Calculated properties

Q: What does r2SCAN+rVV10//rev-vdW-DF2 give for the elementary step *SiH → *H + *Si on Mo(111) (remark: the same calculation in rev-vdW-DF2 missed its lab check)?
A: The barrier height from the adsorbed reactant to the transition state is 0.15 eV.

Task: estimate the RPBE//rev-vdW-DF2 result for the reaction Ru(cymene)* → Ru* + cymene* on Ru(0001) (cymene: p-cymene) (remark: the saddle has no imaginary mode on a rigid slab).
Answer: barrier height from the adsorbed reactant to the transition state 1.83 eV